{"compound": "the gas-phase dissociative ionization e⁻ + GeH(SiH3) → GeH⁺ + SiH3 + 2 e⁻", "method": "r2SCAN-D4//ωB97X-D3(BJ)", "remark": "not checked against measurements", "thermochemical reaction threshold ΔE(0 K) [eV]": 10.31}
{"compound": "the gas-phase dissociative electron attachment e⁻ + GeI3 → GeI2⁻ + I", "method": "B2GP-PLYP-D3(BJ)//ωB97X-D3(BJ)", "remark": "not checked against measurements", "thermochemical reaction threshold ΔE(0 K) [eV]": -0.71}
{"compound": "gas-phase DI process e⁻ + Co(CO)₂(NO) → 2e⁻ + Co(CO)(NO)⁺ + CO", "method": "ωB97M-V//ωB97X-D3(BJ)", "remark": "not checked against measurements; unsure, as CCSD(T) disagrees; spin-contaminated", "thermochemical reaction threshold ΔE(0 K) [eV]": 8.41}
{"compound": "the gas-phase dissociative ionization e⁻ + VOF3 → VOF2⁺ + F + 2 e⁻", "method": "r2SCAN-D4//ωB97X-D3(BJ)", "remark": "not checked against measurements", "thermochemical reaction threshold ΔE(0 K) [eV]": 15.38}
{"compound": "reaction Mo(OH)₂(g) + e⁻ → Mo(OH)⁻(g) + OH(g)", "method": "PBE0-D3(BJ)//ωB97X-D3(BJ)", "remark": "not checked against measurements", "thermochemical reaction threshold ΔE(0 K) [eV]": 3.65}
{"compound": "the gas-phase dissociative electron attachment e⁻ + NSi2H6 → SiH3NSiH2⁻ + H", "system": "parent molecule: disilylaminyl radical", "method": "ωB97M-V//ωB97X-D3(BJ)", "remark": "not checked against measurements", "thermochemical reaction threshold ΔE(0 K) [eV]": 0.76}
{"compound": "the gas-phase dissociative ionization e⁻ + GaMe3(PMe3) → GaMe2(PMe3)⁺ + CH3 + 2 e⁻", "method": "B2GP-PLYP-D3(BJ)//ωB97X-D3(BJ)", "remark": "not checked against measurements", "thermochemical reaction threshold ΔE(0 K) [eV]": 7.80}
{"compound": "reaction Ru(CO)₄(PH₃)(g) + e⁻ → Ru(CO)₄⁻(g) + PH₃(g)", "method": "ωB97M-V//ωB97X-D3(BJ)", "remark": "not checked against measurements", "thermochemical reaction threshold ΔE(0 K) [eV]": -0.50}
{"compound": "gas-phase EI fragmentation SiF₃(OAc) + e⁻ → [SiF₂(OAc)]⁺ + F + 2e⁻", "method": "PBE0-D3(BJ)//ωB97X-D3(BJ)", "remark": "not checked against measurements", "thermochemical reaction threshold ΔE(0 K) [eV]": 13.21}
{"compound": "gas-phase dissociative electron attachment e⁻ + CoCl2(NCMe) → CoCl(NCMe)⁻ (rearranged) + Cl", "system": "NCMe: acetonitrile", "method": "ωB97M-V//ωB97X-D3(BJ)", "remark": "not checked against measurements; a ground state's spin is unsure", "thermochemical reaction threshold ΔE(0 K) [eV]": 2.76}
{"compound": "gas-phase ion-pair formation e⁻ + SrMe2 → SrMe⁺ + CH3⁻ + e⁻", "method": "ωB97M-V//ωB97X-D3(BJ)", "remark": "not checked against measurements", "thermochemical reaction threshold ΔE(0 K) [eV]": 7.11}
{"compound": "the gas-phase ion-pair formation e⁻ + NiCl2(OMe2) → NiCl(OMe2)⁺ + Cl⁻ + e⁻", "method": "r2SCAN-D4//ωB97X-D3(BJ)", "remark": "not checked against measurements", "thermochemical reaction threshold ΔE(0 K) [eV]": 7.43}